CaNiBi<sub>2</sub> [P4/nmm] was studied in r2SCAN+rVV10, where its unscreened intraband plasma energy equals 5.32 eV, its lowest unscreened intraband plasma energy over electric-field directions equals 1.93 eV, its energy of the lowest-lying plasmon equals 14.02 eV, its −ε′/ε″ (633 nm) equals 0.91, its solar absorptivity of the opaque material equals 34 % and its visible transmittance T<sub>vis</sub> at a film thickness of 10 nm equals 45 %.
Within r2SCAN, YMgPt<sub>6</sub> [P4/mmm] is found to have an unscreened intraband plasma energy of 4.93 eV, a lowest unscreened intraband plasma energy over electric-field directions of 4.47 eV, an energy of the lowest-lying plasmon of 20.79 eV, a solar absorptivity of the opaque material of 38 %, a visible transmittance T<sub>vis</sub> at a film thickness of 10 nm of 15 % and a spectral width of the hyperbolic regime of 0.00 eV.